{"formula": "Co₂FeCr", "sg": "I-4m2", "case": "neutral point defect Cr(Fe), periodic cell with 32 atoms", "xc": "DFT-r2SCAN", "remark": "doubtful", "density of states within about 0.4 eV of the Fermi level [states/eV per atom]": 0.870, "spin polarisation near the Fermi level [%]": -56.50, "net spin moment of the cell [μB]": 20.68, "largest spin moment on one atom [μB]": 2.904}
{"formula": "InCu₂BaS₄", "sg": "I-42m", "xc": "r2SCAN+rVV10+SOC", "remark": "doubtful: the average over energy may be far from the value at the Fermi level itself, and can even change the other way", "density of states within about 0.4 eV of the Fermi level [states/eV per atom]": 0.344}
{"formula": "Hf₄C₃Sb", "sg": "P6₃/mmc", "case": "point defect P(C) (site 1 of 2), 1 in every 18 substituted", "xc": "DFT-HSE06", "remark": "doubtful", "density of states within about 0.4 eV of the Fermi level [states/eV per atom]": 0.315}
{"formula": "Ti₂Hf₃C₂N₃", "sg": "Imm2", "case": "neutral point defect V(Hf) (site 3 of 3), periodic cell with 50 atoms", "xc": "DFT-r2SCAN", "density of states within about 0.4 eV of the Fermi level [states/eV per atom]": 0.230}
{"formula": "In6Se3S2", "sg": "C2/m", "case": "neutral In vacancy (next to 3 S), 33-atom cell", "xc": "HSE12", "remark": "doubtful", "density of states within about 0.4 eV of the Fermi level [states/eV per atom]": 0.128}
{"formula": "Pd₂ZrSb", "sg": "P6₃/mmc", "case": "point defect As(Sb), 1 in every 8 substituted", "xc": "DFT (LDA)", "density of states within about 0.4 eV of the Fermi level [states/eV per atom]": 0.568}
{"formula": "Ni₂IrGe", "sg": "P4/mmm", "xc": "DFT-HSE06", "density of states within about 0.4 eV of the Fermi level [states/eV per atom]": 0.464}
{"formula": "Ba2AgCuO4", "sg": "P4/mmm", "xc": "DFT (LDA)", "density of states within about 0.4 eV of the Fermi level [states/eV per atom]": 0.369, "shear modulus (Hill average) [GPa]": 64.68, "Young's modulus (Hill average) [GPa]": 164.5, "elastic constant C11 [GPa]": 248.7, "elastic constant C12 [GPa]": 106.7, "elastic constant C13 [GPa]": 62.34}
{"formula": "USbTe", "sg": "P4/nmm", "case": "neutral point defect V(U), periodic cell with 24 atoms", "xc": "DFT-HSE06", "density of states within about 0.4 eV of the Fermi level [states/eV per atom]": 0.371, "spin polarisation near the Fermi level [%]": 40.32, "largest spin moment on one atom [μB]": 2.601}
{"formula": "In₂Ti₅", "sg": "C2/m", "case": "point defect Tl(In), 1 in every 8 substituted", "xc": "DFT-r2SCAN", "density of states within about 0.4 eV of the Fermi level [states/eV per atom]": 1.026}
{"formula": "delafossite PdCoO2", "sg": "R-3m", "case": "Si substituting for O, 1 in 14", "xc": "DFT-r2SCAN", "density of states within about 0.4 eV of the Fermi level [states/eV per atom]": 0.251, "spin polarisation near the Fermi level [%]": 15.85, "net spin moment of the cell [μB]": 2.123, "largest spin moment on one atom [μB]": 0.580}
{"formula": "delta-SnAu", "sg": "P6₃/mmc", "case": "point defect Ti(Sn), 6.25% Ti doping", "xc": "DFT-r2SCAN", "density of states within about 0.4 eV of the Fermi level [states/eV per atom]": 0.383, "spin polarisation near the Fermi level [%]": 13.31, "net spin moment of the cell [μB]": 1.642, "largest spin moment on one atom [μB]": 1.191}
{"formula": "Nb4GeSe8", "sg": "P-1", "case": "neutral Ge-on-Nb antisite (site 1 of 2), 26-atom cell", "xc": "DFT-r2SCAN", "density of states within about 0.4 eV of the Fermi level [states/eV per atom]": 0.394}
{"formula": "Sc₃AsS₂", "sg": "P-3m1", "case": "point defect Sb(As), 1 in every 4 substituted", "xc": "DFT-HSE06", "density of states within about 0.4 eV of the Fermi level [states/eV per atom]": 0.357}
{"formula": "Pt3Ag4", "sg": "R3", "case": "neutral N interstitial, 28-atom cell", "xc": "DFT (LDA)", "density of states within about 0.4 eV of the Fermi level [states/eV per atom]": 0.533}
{"formula": "Al₅PtRh₄", "sg": "P4/mmm", "case": "neutral point defect V(Al) (site 2 of 3), periodic cell with 40 atoms", "xc": "HSE12s", "density of states within about 0.4 eV of the Fermi level [states/eV per atom]": 0.241}